Calculated properties

GaAl3N4 [Pm] (+2.4% shear strain between [100] and [010]) was studied in DFT-r2SCAN, where its avg. NN distance rNN equals 1.891 Å, its minimum distance from Al to its nearest neighbors equals 1.877 Å and its longest Al–X distance (X = first-shell neighbor) equals 1.906 Å.
γ-Si3N4 [Fd-3m] was studied in DFT-r2SCAN, where its lattice parameter a equals 7.730 Å, its density ρ equals 4.034 g/cm³ and its avg. NN distance rNN equals 1.803 Å. Measurements on it find a = 7.8 Å (γ, powder, X-ray diffraction) and a density of 4 g/cm³ (cubic spinel, X-ray density, X-ray diffraction).